When monoclinic gallium telluride (uniaxial strain ∥ [010]: +3%) is calculated with HSE06+D3(BJ), the computed smallest valence-to-conduction band gap at the same k-point is 1.399 eV. In the lab, unstrained GaTe (C2/m) shows a band gap of 1.66 eV (298 K).